Computed values

[r2SCAN+rVV10] rutile SnO2 (P42/mnm), Li substituting for Sn, 1 in 8 (remark: doubtful): net spin magnetisation per cell = 3 μ_B, maximum local spin moment = 0.408 μ_B
[PBEsol] δ-WC, point defect Fe(W), sublattice concentration 1/18 (remark: doubtful: the average over energy may be far from the value at the Fermi level itself, and can even change the other way): electronic DOS in a window of about ±0.4 eV centered on the Fermi energy = 0.170 states/eV per atom
[PBEsol] BaIrGeO6 (11-20) (P312, trigonal), d_slab = 10.2 Å (remark: not the ground state; doubtful: the cell isn't fully relaxed): work function φ = 5.75 eV
[MACE-MPA-0 (machine-learned potential)] Ti3Ir2Sn3 (P-62m, hexagonal), point defect Hf(Ti), sublattice concentration 1/9: substitution energy = -0.12 eV
[LDA] BaCaAsF (101) (P4/nmm, tetragonal), d_slab = 8.4 Å (remark: doubtful: the cells may differ in a second way, such as a distortion that only some of them made, so their differences needn't come from the stated change): ionisation energy = 3.64 eV
[r2SCAN+D3(BJ)] ordered Mg0.5Zn0.375Cd0.125Te (C2, monoclinic) (remark: doubtful: it includes the strain energy of another functional's geometry): energy of mixing ΔE_mix (reference states: MgZnTe2 and MgCdTe2, both in space group I-42d) = 2.997 meV per atom
[AM05] RbCuC2 (P42/mmc, tetragonal), neutral point defect V(C), 32-atom simulation cell: computed largest spacing between adjacent energy levels near the Fermi level = 1.032 eV, computed HOMO-LUMO gap = 1.032 eV
[PET-MAD-S 1.6 (machine-learned potential)] SrCuGaSi2 (I-4m2, tetragonal), neutral point defect V(Ga), 25-atom supercell, referenced to the pure elements: ΔE_f = 0.43 eV
[r2SCAN] La3BiO6 (R-3, rhombohedral), point defect Br(O) (site 2 of 2), sublattice concentration 1/24: net spin magnetisation per cell = 1 μ_B, maximum local spin moment = 0.135 μ_B
[SevenNet-0 (machine-learned potential)] Na2SO3 (P-3, trigonal), neutral point defect V(Na) (site 3 of 3), 36-atom supercell, referenced to the pure elements: ΔE_f = 1.93 eV
[r2SCAN+D3(BJ)-ATM+SOC] IrPt3Ge4 (Pm, monoclinic), neutral point defect V(Pt) (site 1 of 3), 32-atom supercell, referenced to the pure elements (remark: doubtful: it includes the strain energy of another functional's geometry): ΔE_f = 1.32 eV
[r2SCAN] Fe2Co3Pd3 (P-4m2, tetragonal), neutral point defect V(Pd) (next to 4 Co, 4 Fe and 4 Pd), 32-atom simulation cell: electronic DOS in a window of about ±0.4 eV centered on the Fermi energy = 0.665 states/eV per atom, spin polarization around the Fermi energy = -61.38 %, net spin magnetisation per cell = 50.91 μ_B, maximum local spin moment = 3.368 μ_B
[LDA] 2H-NbTe2 (P63/mmc, hexagonal), 2D sheet, 3L: electronic DOS in a window of about ±0.2 eV centered on the Fermi energy = 0.902 states/eV per atom
[PBEsol] Mo8Cr (110) (I4/mmm, tetragonal), d_slab = 13.1 Å: work function φ = 4.71 eV
[HSE12] Zr3CoGe2 (Pnma), (001) surface, 5.2 Å film: work function φ = 3.82 eV
[HSE06] CoNi3Cu2, (0001) film, about 12 Å thick (remark: doubtful: the run may have ended in a false, metastable or unconverged electronic or spin state): electronic DOS in a window of about ±0.2 eV centered on the Fermi energy = 0.280 states/eV per atom, spin polarization around the Fermi energy = 4.18 %, maximum local spin moment = 2.229 μ_B
[r2SCAN+SOC] Sc4Rh2CoZn (R-3m, rhombohedral), point defect La(Sc) (next to 1 Co, 4 Rh, 6 Sc and 3 Zn), sublattice concentration 1/16: substitution energy = 1.33 eV
[r2SCAN] Cu3Zn (C2/m), neutral Cu vacancy (site 1 of 3), 32-atom cell: average outward displacement of the defect's nearest neighbors = -0.025 Å, largest displacement of a host atom = 0.055 Å
[r2SCAN+SOC] Rh2PtIn (I4/mmm, tetragonal), neutral point defect V(In), 32-atom simulation cell: electronic DOS in a window of about ±0.4 eV centered on the Fermi energy = 1.046 states/eV per atom
[MS0] K2NiF4-type Ca2SiO4 (I4/mmm), Pt substituting for Ca, 1 in 10 (remark: doubtful: it includes the strain energy of another functional's geometry): substitution energy = 9.31 eV
[HSE06] ordered K1.5Rb0.5CdCl2Br2 (Amm2, orthorhombic): computed band gap E_g = 4.06 eV
[HSE06] V4GaGeC2 (P-6m2), (11-20) surface, 5.9 Å film (remark: doubtful: it includes the strain energy of another functional's geometry): surface energy σ = 2.69 J/m2
[BEEF-vdW] PtIn5 (100) (P21/m, monoclinic), d_slab = 4.2 Å: work function φ = 4.01 eV
[HSEsol] Ru2Co3Ni (11-20) (P3m1, trigonal), d_slab = 5.2 Å (remark: doubtful: the cells may be in different spin or electronic states, so their differences needn't come from the stated change): electronic DOS in a window of about ±0.2 eV centered on the Fermi energy = 0.398 states/eV per atom, spin polarization around the Fermi energy = 2.58 %
[r2SCAN] FeAs4 (C2/m, monoclinic), point defect C(As) (next to 3 As and 1 Fe), sublattice concentration 1/24: computed HOMO-LUMO gap = 0.000 eV
[HSE06] Ti2Rh4Ni2B (I4/mmm, tetragonal): computed band gap E_g = 0.00 eV
[r2SCAN+D3(BJ)] VMo2TaS8 (Imm2), neutral S vacancy (site 3 of 4), 24-atom cell, from the pure elements: ΔE_f = 3.55 eV
[r2SCAN] Ca2RhAl (11-20) (R3m, rhombohedral), d_slab = 8.4 Å (remark: doubtful): electronic DOS in a window of about ±0.2 eV centered on the Fermi energy = 0.622 states/eV per atom
[PBEsol] LiLuTe2 (P-3m1, trigonal): hole conductivity effective mass (directional harmonic mean) = 0.276 m0, G_VRH = 26.06 GPa, polycrystalline Young's modulus (Hill) = 63.05 GPa, elastic modulus C11 = 77.89 GPa, elastic modulus C12 = 24.51 GPa
[PBEsol] Bi2O2Te (I4/mmm, tetragonal), point defect Pd(Bi), sublattice concentration 1/10: unit-cell edge length a = 3.927 Å, unit-cell parameter c = 13.50 Å, mean distance between the dopant and its 4 nearest neighbours = 2.666 Å, volumetric strain based on volume per atom = 4.759 %
[SevenNet-0 (machine-learned potential)] ordered LiIn0.5Ga0.5S2 (I-4, tetragonal): atomic volume = 21.9 Å³/atom
[SevenNet-0+D3(BJ) (machine-learned potential)] orthorhombic SrSnO3 (Pnma, orthorhombic), point defect P(O) (5-fold site), sublattice concentration 1/24: substitution energy = 6.10 eV